{"formula": "low-density amorphous structure of InGaZnO4 at 4.75 grams per cubic centimetre", "case": "O atom (bonded to 2 Ga and 1 Zn; 3.29 Å from the defect) at an O vacancy holding two H (charge +2; as one H on metal and a hydroxyl; the missing O was bonded to 1 Ga and 2 Zn; nearest metals Ga at 1.8 Å, Zn at 2.5 Å, Zn at 2.8 Å, In at 3.1 Å and Ga at 3.7 Å)", "xc": "HSE06 on r2SCAN geometries", "remark": "such values missed their lab check; a learned potential made the glass", "NQCC C_Q for ¹⁷O [MHz]": 4.22}